tetragonal ordered Hf0.5Ti0.5O2 (space group P-4m2, No. 115), at 12 GPa; DFT-r2SCAN (remark: doubtful); hole mass (harmonic mean over directions): 1.143 m_e
cubic LuYAl2O6 (space group Fm-3m, No. 225); rSCAN; hole mass (harmonic mean over directions): 0.750 m_e